At the r2SCAN level, tetragonal La3Cr2N6 (I4/mmm) (spin-restricted) shows a cell volume per atom of 13.4 Å^3/atom.
According to r²SCAN+rVV10, rhombohedral Li2ZrCl6 (R-3) has a cell volume per atom of 22.3 Å^3/atom.
At the r2SCAN level, Pd3H2 (P-3m1) shows a cell volume per atom of 10.4 Å^3/atom.
According to r2SCAN, monoclinic LaRhGe (P21/c) has a cell volume per atom of 21.9 Å^3/atom.
At the r2SCAN level, tetragonal ScHfF7 (P42nm) shows a cell volume per atom of 13.7 Å^3/atom.
At the PBE level, cubic La2ScAg (Fm-3m) shows a cell volume per atom of 29.3 Å^3/atom.
According to r2SCAN, monoclinic CsAu(BrO3)4 (C2) has a cell volume per atom of 17.8 Å^3/atom.
At the rev-vdW-DF2 level, orthorhombic YOBr (Pmmn) shows a cell volume per atom of 23.6 Å^3/atom.